{"formula": "low-density amorphous InGaZnO4 (5.24 g/cm³)", "case": "O atom (bonded to 2 In, 1 Ga and 1 Zn; 2.83 Å from the defect) at an O vacancy (charge 0; the missing O was bonded to 1 In, 2 Ga and 1 Zn; nearest metals Zn at 1.7 Å, Ga at 1.8 Å, Ga at 1.9 Å, In at 2.5 Å and Zn at 3.7 Å)", "xc": "LAK on r2SCAN geometries", "remark": "such values missed their lab check; a learned potential made the glass", "¹⁷O NMR quadrupolar coupling parameter C_Q [MHz]": 3.62}